{"formula": "C4Hf3Mo", "sg": "Pm-3m", "xc": "MACE-MPA-0 (machine-learned potential)", "longitudinal speed of sound in a polycrystal [km/s]": 7.072, "transverse speed of sound in a polycrystal [km/s]": 4.202, "elastic Debye temperature [K]": 605.8}
{"formula": "bcc Nb", "xc": "PET-OMAD-S (machine-learned potential)", "longitudinal speed of sound in a polycrystal [km/s]": 4.486, "transverse speed of sound in a polycrystal [km/s]": 1.589, "elastic Debye temperature [K]": 206.8, "measured": "longitudinal speed of sound 5100 m/s, or 5.1 km/s (bcc, 293 K), transverse speed of sound 2100 m/s (bcc), Debye temperature 277 K (from elastic constants, T to 0 K)"}
{"formula": "half-Heusler ScNiSb", "sg": "F-43m", "xc": "PET-OMAD-S (machine-learned potential)", "longitudinal speed of sound in a polycrystal [km/s]": 5.311, "transverse speed of sound in a polycrystal [km/s]": 3.039, "elastic Debye temperature [K]": 381.3}
{"formula": "Fe", "sg": "Fm-3m", "xc": "PET-OMat-S (machine-learned potential)", "longitudinal speed of sound in a polycrystal [km/s]": 5.188, "transverse speed of sound in a polycrystal [km/s]": 3.335, "elastic Debye temperature [K]": 500.7, "measured": "Fe (Im-3m): longitudinal speed of sound 5.85 km/s (polycrystal, 293 K), transverse speed of sound 3.26 km/s, Debye temperature 467 K (bulk Fe, approximate value)"}
{"formula": "rock-salt PbS", "xc": "LDA", "longitudinal speed of sound in a polycrystal [km/s]": 3.749, "transverse speed of sound in a polycrystal [km/s]": 2.103, "elastic Debye temperature [K]": 238.8, "measured": "longitudinal speed of sound 3460 m/s (NaCl type), transverse speed of sound 1900 m/s (300 K, ultrasonic pulse-echo), Debye temperature 227 K (cubic, single crystal)"}
{"formula": "cubic CaO3Ti", "case": "under 2.5 GPa pressure", "xc": "PBEsol", "longitudinal speed of sound in a polycrystal [km/s]": 9.358, "transverse speed of sound in a polycrystal [km/s]": 5.332, "elastic Debye temperature [K]": 788.2, "measured": "CaO3Ti (Pnma) at ambient pressure: Debye temperature 750 K; CaO3Ti (perovskite, Pnma): longitudinal speed of sound 8.84 km/s (isotropic aggregate), transverse speed of sound 5.07 km/s (isotropic aggregate value)"}
{"formula": "Ge3Si2Sn", "sg": "C222_1", "xc": "PET-MAD-S 1.6 (machine-learned potential)", "longitudinal speed of sound in a polycrystal [km/s]": 5.111, "transverse speed of sound in a polycrystal [km/s]": 2.939, "elastic Debye temperature [K]": 338.9}
{"formula": "AuNa3O", "sg": "Pm-3m", "xc": "SevenNet-0 (machine-learned potential)", "longitudinal speed of sound in a polycrystal [km/s]": 3.557, "transverse speed of sound in a polycrystal [km/s]": 2.055, "elastic Debye temperature [K]": 250.4}
{"formula": "Ca3ZnO4", "sg": "Pm-3m", "xc": "LDA", "longitudinal speed of sound in a polycrystal [km/s]": 7.691, "transverse speed of sound in a polycrystal [km/s]": 4.506, "elastic Debye temperature [K]": 643.9}
{"formula": "Al7GaP8", "sg": "Pm", "xc": "PBEsol", "longitudinal speed of sound in a polycrystal [km/s]": 7.544, "transverse speed of sound in a polycrystal [km/s]": 4.175, "elastic Debye temperature [K]": 506.6}
{"formula": "Pd3Sn", "sg": "Pm-3m", "case": "constrained to the CoPd3 lattice", "xc": "MACE-MPA-0 (machine-learned potential)", "longitudinal speed of sound in a polycrystal [km/s]": 5.640, "transverse speed of sound in a polycrystal [km/s]": 2.714, "elastic Debye temperature [K]": 371.8}
{"formula": "NbIr3", "sg": "Pm-3m", "case": "at 7.5 GPa", "xc": "PET-OMat-S (machine-learned potential)", "longitudinal speed of sound in a polycrystal [km/s]": 5.735, "transverse speed of sound in a polycrystal [km/s]": 3.329, "elastic Debye temperature [K]": 447.9}